ordered AlSe0.25S0.75 (space group P3m1), Pb_Al (site 1 of 4), 1 in 16
functional: PBE+D3(BJ)
theoretical widest band gap in the vicinity of the Fermi level: 0.736 eV
theoretical ε(lowest unoccupied) − ε(highest occupied): 0.000 eV

ordered GaSe0.625S0.375 (space group Cm)
functional: PBE+D3(BJ)
theoretical E_gap: 1.06 eV

TaSSe (space group P63mc), sheet, 3 layers
functional: DFT (LDA)
mean density of states in a window of roughly ±0.2 eV centred on EF: 0.808 states/eV per atom

LaY2AlO6 (space group Cmc21)
functional: RPBE
remark: doubtful: it includes the strain energy of another functional's geometry
enthalpy of formation: -3.30 eV per atom

ordered Hf0.5Ti0.5O2 (space group I41/amd)
functional: DFT-PBEsol
frequency of the highest optical mode at Γ in the computed cell: 915.6 1/cm

WMo2S4Se2 (space group Cm), 2D form, 2 layers
functional: DFT (LDA)
remark: doubtful
ionization potential: 5.42 eV

HfZr3O8 (space group P-42m), neutral Cu interstitial, 24-atom cell, from the pure elements
functional: DFT-PBEsol
defect formation energy: 5.36 eV

bismuth oxyselenide (Bi2O2Se) (space group I4/mmm), (101) surface, 7.5 Å film
functional: DFT (r2SCAN)
ionization potential: 4.95 eV
measured: Bi2O2Se (I4/mmm): ionisation energy 5.1 eV (n-type, valence band level)

Cd3GeS4 (space group R3m)
functional: rSCAN
remark: doubtful
mean density of states in a window of roughly ±0.4 eV centred on EF: 0.066 states/eV per atom

carbon (C), P_C in a sheet, 1 in 32
functional: r²SCAN+D3(BJ)
CBM depth below vacuum: 4.06 eV

LaNbO4 (space group I41/a), (001) surface, 8.6 Å film
functional: vdW-DF2
surface energy γ: 0.88 J/m²

MoGeSi(110) (space group I4mm), 9.3 Å film
functional: DFT-PBEsol
mean density of states in a window of roughly ±0.2 eV centred on EF: 0.577 states/eV per atom

calcium digermanide (CaGe2) (space group P63mc), (10-10) surface, 3.5 Å film
functional: DFT-PBEsol
work function: 4.25 eV

Sc2CS (space group P3m1), (11-20) surface, 5.7 Å film
functional: DFT-PBE
CBM depth below vacuum: 2.50 eV

W2CrMoO12 (space group Cm), sheet, 1 layer
functional: r²SCAN+rVV10
remark: doubtful
ionization potential: 8.34 eV

Cs2AgAlCl6 (space group Fm-3m), neutral v_Cs, 40-atom cell, from the pure elements
functional: PBE+D3(BJ)
remark: doubtful: it includes the strain energy of another functional's geometry
defect formation energy: 5.40 eV

HfZrTiWSi8 (space group P2)
functional: DFT-PBE
mean nearest-neighbour (NN) distance of hafnium for a coordination number of 14: 2.896 Å
mean nearest-neighbour (NN) distance of zirconium for a coordination number of 14: 2.902 Å

PtNiSi2 (space group Pmn21)
functional: SevenNet-l3i5 (machine-learned potential)
volume: 13.8 Å³/atom

Ni2Cu3(110) (space group I4/mmm), 3.5 Å film
functional: SevenNet-l3i5 (machine-learned potential)
surface energy γ: 1.64 J/m²

SrPd3Pt2 (space group Cmmm)
functional: DFT-PBEsol
crystal density: 12.16 g/cm^3
mean nearest-neighbour (NN) spacing: 2.743 Å
unit-cell edge length a: 5.354 Å
cell length b: 9.306 Å
cell length c: 4.370 Å
mean nearest-neighbour (NN) distance of platinum for a coordination number of 6: 2.674 Å

GaAlSb2 (space group Cm), (010) surface, 8.4 Å film
functional: DFT-PBE
surface energy γ: 0.38 J/m²

LaSc2RuO6 (space group R3), Ge_Ru, 1 in 4
functional: SevenNet-0 (machine-learned potential)
ΔE_sub: -1.89 eV

YLuAl2O6 (space group R3)
functional: DFT-PBEsol
elastic constant C44: 79.73 GPa
frequency of the highest optical mode at Γ in the computed cell: 698.4 1/cm
νH: 0.305
longitudinal sound velocity vl (polycrystalline): 6.925 km/s
transverse acoustic velocity vT in polycrystalline form: 3.667 km/s
θD from elastic constants: 546.7 K

PdAu2Ag (space group P2/m), Mg_Au (next to 2 Ag, 6 Au and 4 Pd), 6.25% Mg
functional: DFT-PBEsol
unit-cell edge length a: 4.845 Å
cell length b: 2.885 Å
cell length c: 4.865 Å
mean dopant-site bond length (CN = 12): 2.825 Å
per-atom volume change ΔV/V0: -0.132 %